[HISS] In1 V2 [I4/mmm, No. 139]: B0 = 157 GPa
[PBEsol] Ba2 In1 O1 Sr1 [P4/mmm, No. 123]: B0 = 38 GPa
[PBEsol] AuInI4 [I-4]: B0 = 8 GPa
[HSE06] Mg1 Se2 Zn1 [R-3m, No. 166]: B0 = 72 GPa
[GFN1-xTB (tight binding)] Ga5BP6 [Pmm2]: B0 = 77 GPa
[PBEsol] Au1 V5 [Cmmm, No. 65]: B0 = 203 GPa
[PET-OMAD-S (machine-learned potential)] Mg2 Pd3 Sc1 [P4/mmm, No. 123]: B0 = 100 GPa
[PET-OMAD-S (machine-learned potential)] Ag1 Hf1 [P4/nmm, No. 129]: B0 = 122 GPa